Simulation summary

Formula, Case, Functional, Remark, 0 K thermochemical limit for the reaction [eV]
the gas-phase dissociative ionization e⁻ + ZnI2 → ZnI + I⁺ + 2 e⁻, -, r2SCAN-D4//ωB97X-D3(BJ), not checked against measurements, 13.56
process CFClI(g) + e⁻ → CFCl(g) + I⁺(g) + 2e⁻, -, B2GP-PLYP-D3(BJ)//ωB97X-D3(BJ), not checked against measurements, 11.58
gas-phase ion-pair formation e⁻ + Hdmae → CH2NMe2⁺ + CH2OH⁻ + e⁻, parent molecule: 2-dimethylaminoethanol, r2SCAN-D4//ωB97X-D3(BJ), not checked against measurements, 9.12
gas-phase dissociative electron attachment e⁻ + MoO(Me-amd) → MoO + Me-amd⁻, "Me-amd: N,N'-dimethylacetamidinato", PBE0-D3(BJ)//ωB97X-D3(BJ), not checked against measurements, 2.91
gas-phase dissociative electron attachment e⁻ + Te(NH2)(NEtMe) → Te(NH2)⁻ + NEtMe, -, PBE0-D3(BJ)//ωB97X-D3(BJ), not checked against measurements, 0.23
process SnHBr(g) + e⁻ → SnH(g) + Br⁺(g) + 2e⁻, -, B2GP-PLYP-D3(BJ)//ωB97X-D3(BJ), not checked against measurements, 15.00
process MoHF(g) + e⁻ → MoH(g) + F⁺(g) + 2e⁻, -, CCSD(T)//ωB97X-D3(BJ), not checked against measurements, 22.33
the gas-phase ion-pair formation e⁻ + Hf(EtCp)(NMe2)2 → Hf(NMe2)2⁺ + EtCp⁻ + e⁻, -, B2GP-PLYP-D3(BJ)//ωB97X-D3(BJ), not checked against measurements, 8.32
gas-phase ion-pair formation e⁻ + SiMe3(NC4H8) → SiMe3⁻ + NC4H8⁺ (rearranged) + e⁻, ligand: pyrrolidino, r2SCAN-D4//ωB97X-D3(BJ), not checked against measurements, 8.38
the gas-phase dissociative ionization e⁻ + AsOF → AsF + O⁺ + 2 e⁻, -, PBE0-D3(BJ)//ωB97X-D3(BJ), not checked against measurements, 19.13
ionizing collision of an electron with a free ZnF molecule yielding Zn + F⁺ + 2e, -, ωB97M-V//ωB97X-D3(BJ), not checked against measurements, 20.32
the gas-phase dissociative electron attachment e⁻ + SnBr2 → SnBr + Br⁻, -, B2GP-PLYP-D3(BJ)//ωB97X-D3(BJ), not checked against measurements, 0.13
the gas-phase dissociative electron attachment e⁻ + GaFBr2 → GaFBr⁻ + Br, -, ωB97M-V//ωB97X-D3(BJ), not checked against measurements, 0.34
the gas-phase ion-pair formation e⁻ + GaMeBr2 → GaMeBr⁺ + Br⁻ + e⁻, -, CCSD(T)//ωB97X-D3(BJ), not checked against measurements, 7.41
gas-phase ion-pair formation e⁻ + GeCl3(StBu) → GeCl3⁻ + StBu⁺ (rearranged) + e⁻, -, PBE0-D3(BJ)//ωB97X-D3(BJ), not checked against measurements, 5.59
gas-phase ion-pair formation e⁻ + Ti(NH2)2(NMe2) → Ti(NH2)2⁺ + NMe2⁻ + e⁻, -, B2GP-PLYP-D3(BJ)//ωB97X-D3(BJ), not checked against measurements, 9.55
polar dissociation of an isolated PF4 molecule to PF3⁺ and F⁻ by electron impact, -, PBE0-D3(BJ)//ωB97X-D3(BJ), not checked against measurements, 10.43
the gas-phase dissociative electron attachment e⁻ + SnMeCl2 → SnMeCl + Cl⁻, -, CCSD(T)//ωB97X-D3(BJ), not checked against measurements, -1.08
gas-phase dissociative electron attachment e⁻ + FeCpH(CO)2 → FeCpH(CO)⁻ + CO, -, r2SCAN-D4//ωB97X-D3(BJ), not checked against measurements, 0.94
the gas-phase dissociative ionization e⁻ + AlH2(NH2) → AlH(NH2)⁺ + H + 2 e⁻, -, B2GP-PLYP-D3(BJ)//ωB97X-D3(BJ), not checked against measurements, 10.39
the gas-phase dissociative electron attachment e⁻ + CrO(OH) → CrO + OH⁻, -, CCSD(T)//ωB97X-D3(BJ), not checked against measurements; some of this molecule's thresholds have a large triples correction, 3.05
the gas-phase ion-pair formation e⁻ + SiOF(OH) → SiF(OH)⁺ + O⁻ + e⁻, -, PBE0-D3(BJ)//ωB97X-D3(BJ), not checked against measurements, 13.73
the gas-phase dissociative electron attachment e⁻ + Mo(O2CH) → Mo + O2CH⁻, -, ωB97M-V//ωB97X-D3(BJ), not checked against measurements, 0.30
Se(NCO)⁺ + NCO + 2e⁻ channel in electron ionization of gas-phase Se(NCO)2, -, PBE0-D3(BJ)//ωB97X-D3(BJ), not checked against measurements, 11.46
gas-phase dissociative electron attachment e⁻ + WF5(OiPr) → WF5⁻ + OiPr, -, ωB97M-V//ωB97X-D3(BJ), not checked against measurements, 1.52
gas-phase dissociative electron attachment e⁻ + MeN=CH2 → H2CN⁻ + CH3, parent molecule: N-methylmethanimine, CCSD(T)//ωB97X-D3(BJ), not checked against measurements, 2.55
the gas-phase dissociative electron attachment e⁻ + ZrF2(OH) → ZrF2 + OH⁻, -, CCSD(T)//ωB97X-D3(BJ), not checked against measurements; a ground state's spin is unsure, 4.04
gas-phase EI fragmentation AlH2F + e⁻ → [AlHF]⁺ + H + 2e⁻, -, PBE0-D3(BJ)//ωB97X-D3(BJ), not checked against measurements, 11.24
gas-phase EI fragmentation MoSF2 + e⁻ → [MoF2]⁺ + S + 2e⁻, -, ωB97M-V//ωB97X-D3(BJ), "not checked against measurements; unsure, as CCSD(T) disagrees", 13.18
gas-phase ion-pair formation e⁻ + BMe3(NMe3) → BMe2(NMe3)⁺ + CH3⁻ + e⁻, -, ωB97M-V//ωB97X-D3(BJ), not checked against measurements, 8.16
EI fragmentation of gaseous Fe(NO) to Fe⁺ (Fe(NO) + e⁻ → Fe⁺ + NO + 2e⁻), -, r2SCAN-D4//ωB97X-D3(BJ), not checked against measurements; a ground state's spin is unsure, 9.67
gas-phase dissociative ionization e⁻ + GaMe2(OSiH3) → GaMe(OSiH3)⁺ + CH3 + 2 e⁻, -, PBE0-D3(BJ)//ωB97X-D3(BJ), not checked against measurements, 9.75